First-principles data

HSE06 on r2SCAN geometries run on amorphous In-Ga-Zn oxide (In:Ga:Zn = 5:1:3), O atom (bonded to 4 In; 2.71 Å from the defect) at an O vacancy (charge 0; the missing O was bonded to 4 In; nearest metals In at 1.8 Å, In at 2.2 Å, In at 2.3 Å, In at 2.5 Å and In at 3.7 Å) (remark: such values missed their lab check; a learned potential made the glass) finished: quadrupole coupling C_Q of ¹⁷O = 3.08 MHz